* dissociation of adsorbed H2O to adsorbed OH and H on Rh(111) with 1.9 preadsorbed acetylacetonate ligands per nm², 1.57 nm² cell, acac: acetylacetonate: optB88-vdW//rev-vdW-DF2 (remark: the same calculation in rev-vdW-DF2 missed its lab check on clean surfaces' barriers; any barrier to entering the layer is left out) TS energy vs. gas-phase reactant 0.21 eV
* rhombohedral AlLaO3 (space group R-3c), Fe_i: DFT-r2SCAN shortest Fe–O separation, defect charge +3 1.80 Å, shortest Fe–O separation, defect charge +2 1.84 Å, shortest Fe–O separation, defect charge +1 1.91 Å, shortest Fe–O separation, defect charge 0 1.97 Å
* gaseous BMe3(OMe2), name: (dimethyl ether)trimethylboron: ωB97M-V//ωB97X-D3(BJ) cation relaxation energy (E_relaxed − E_neutral geometry) -1.41 eV
* uncovered (111) face of platinum, surface Pt atom (bonded to 9 Pt, and to Cl and Hf of the adsorbate; 0.1 Å above the adsorbate-free surface's top heavy atom) beside intact adsorbed HfCl4, at a coverage of 0.94/nm²: PBEsol ΔSCF on r2SCAN+rVV10 geometries (remark: its lab check passed, but had no case like this) Pt 4f7/2 binding energy (referenced to the Fermi level, calibrated to one measured line) 70.95 eV, Pt 4f7/2 chemical shift referenced to the substrate's own Pt 4f7/2 line -0.11 eV
* wurtzite AlN (space group P63mc), Mn_Al, charge +2, spin 1, about C3v symmetry, nucleus: Mn with 4 N at 1.80 to 1.81 Å, part of the defect and with the most spin: r2SCAN on HSE06 geometries local spin population from Voronoi analysis 1.952 electrons
* 4H-SiC (space group P63mc), Ti on Si's site next to interstitial O, 4H polytype, charge -1, spin 1/2, on the quasi-cubic site of Si, about Cs symmetry, nucleus: Si with 4 C at 1.87 to 1.89 Å, 5.21 Å from the atom with the most spin: DFT-HSE06 (remark: this charge is never the stable one; sensitive to the k-mesh; rough, as it's sensitive to the k-mesh; the isotropic part lacks core polarization) smallest-magnitude principal value of the ²⁹Si hyperfine tensor -10.6 MHz, ²⁹Si principal hyperfine coupling constant (intermediate in magnitude) -10.7 MHz, silicon-29 hyperfine interaction along the principal axis of strongest coupling -12.6 MHz
* ZrO2(001) (monoclinic, clean surface), O atom (in C2H5O; bonded to C, and to Zr of the surface; accepting an H bond from O) of reacted EtOH (split into C2H5O (on Zr) and H (on O)), at a coverage of 0.93/nm²: HSE06 ΔSCF on r2SCAN+rVV10 geometries (remark: its lab check passed, but had no case like this; the surface is metastable, as it has a lower form; other products may be lower) O 1s BE (vs. E_vac of the adsorbate-free surface, one-point calibration to experiment) 536.54 eV, O 1s chemical shift referenced to the substrate's own O 1s line 0.86 eV
* second intermediate in the aqueous oxidation of the Ge-Si bond of Ge(SiH3)3-SiH3 (a cluster model of SiGe) by H2O2 with NH3, 3 further explicit waters, etchant at 1 mol/L, its parts already together, multistep oxidation; at this point: with the bond broken and nothing in its place: ωB97M-V/SMD//B3LYP-D4 central Ge atomic charge (IAO) -0.62 e, IAO charge on the leaving Si 1.01 e
* substrate-free Hf0.5Zr0.5O2 film with a thickness of 6 cation layers, cut parallel to the (100) plane of the polar Pca21 crystal, polar axis c, alternating Hf and Zr cation planes, 1×2 surface supercell, unpassivated, 2 Dy_Hf + 1 V_O per 51 Å² cell, dopants in the middle layers: one-shot HSE06 on r2SCAN+rVV10 orbitals and geometries (remark: not checked against measurements; the doped film is only metastable; the k-mesh can miss a band edge; 4f levels left out) vacuum level minus VBM at the face whose vacuum level was higher before doping 8.19 eV, surface ionization energy, face with the lower undoped-film vacuum level 8.42 eV, EA of the face with the higher vacuum level before doping 2.93 eV, EA at the face with the lower vacuum level prior to doping 3.15 eV, calculated band gap (counting any surface states) 5.3 eV
* short-circuited HfN(111)/ZrO2(001)/HfN(111) capacitor with a polar Pca2_1 film and N-terminated electrodes, 8 cation planes thick, rock-salt HfN strained to fit the film, abrupt single-domain model, polarization counted from cubic fluorite, at the interface that the polarization points toward: r2SCAN+rVV10 (remark: not checked against measurements; an electrode reconstructed; the film reconstructed here) number of contacts from film O to electrode Hf, normalized by interface area 7.5 per nm², minimum distance between O in the film and Hf in the electrode 2.08 Å, average O(film)–Hf(electrode) bond length 2.28 Å, number of contacts from film Zr to electrode N, normalized by interface area 7.5 per nm², minimum distance between Zr in the film and N in the electrode 2.13 Å, average Zr(film)–N(electrode) bond length 2.18 Å
* HfO2/SiO2 on (001) Si0.75Ge0.25 coherently strained to silicon, O atom (bonded to 2 Si at 1.61 to 1.65 Å with an angle of 143°; 4.2 Å from the defect's centre; 0.6 Å into the amorphous SiO2 from the Si0.75Ge0.25/SiO2 interface at the channel's upper face) at a Si vacancy with added H (charge -1; 2.6 Å into the Si0.75Ge0.25 from the Si0.75Ge0.25/SiO2 interface at the channel's upper face) in a stack: HSE06 ΔSCF (remark: atoms' shifts narrowly missed their lab check; one small model of the interface; the alloy is an ordered stand-in) ΔEB(O 1s) relative to the same atom in the defect-free system -0.21 eV
* 3-atom Re cluster on bare W-terminated WC(0001), adsorbed without reacting with the surface: DFT-PBEsol (remark: the same calculation in r2SCAN+rVV10 missed its lab check) total energy difference, heaped or upright configuration minus flat-lying configuration 3.17 eV
* a-In-Ga-O (cation ratio In:Ga = 1:2), O atom (bonded to 1 In and 2 Ga; 3.34 Å from the defect) at an O vacancy holding one H (charge +1; as H on metal; the missing O was bonded to 1 In and 2 Ga; nearest metals Ga at 1.9 Å, In at 2.3 Å, Ga at 2.5 Å, Ga at 2.8 Å and Ga at 3.5 Å): HSE06 on r2SCAN geometries (remark: such values missed their lab check; a learned potential made the glass; the sign means little, as η is near 1) ¹⁷O C_Q 5.43 MHz
* Al3GaP4 (space group P-43m), K_i, ordered alloy: HSE06 + a hydrogenic model with r2SCAN's band mass (remark: a lower state may be missing; this method missed its lab check) (1+/0) thermodynamic transition level above the valence band edge 2.16 eV, donor ionization energy (1+/0) 0.15 eV
* amorphous multicomponent oxide with In, Ga and Zn cations in a mole ratio of 2:3:1, O atom (bonded to 1 In and 3 Ga; to 1 In and 2 Ga without the defect; 3.00 Å from the defect) at an O vacancy (charge 0; the missing O was bonded to 2 In and 2 Ga; nearest metals In at 1.9 Å, Ga at 1.9 Å, Ga at 2.4 Å, In at 2.4 Å and In at 3.6 Å): HSE06 on r2SCAN geometries (remark: such values missed their lab check; a learned potential made the glass) ¹⁷O C_Q 4.56 MHz
* 4H-SiC (P63mc) with O on 1.56% of the Si sites (7.6×10²⁰ cm⁻³), periodic array of neutral dopants, site beside 4 C (hexagonal), at the undoped r2SCAN lattice, site symmetry m, no spin-orbit coupling: TASK on r2SCAN geometries (remark: not checked against measurements; another form is close in energy, and other methods may prefer it) impurity potential seen by electrons 0.00 eV from EC at a crystal momentum transfer of 1.18 Å⁻¹ (rms matrix element × V_cell) 40 eV Å³